Calculated properties

Within HSE12, a neutral vacancy on the cadmium sublattice (site 6 of 6) in trigonal Cd6SSeTe4 in P3m1, no. 156 (supercell of 36 atoms) (remark: doubtful: the moment doesn't fit the electron count, so bands are partly filled on this k-mesh) is found to have a calculated maximum gap around the Fermi energy of 1.541 eV, a calculated E_gap (HOMO-LUMO) of 0.000 eV, a cell spin magnetic moment of 1 μB and a maximum local spin moment of 0.412 μB.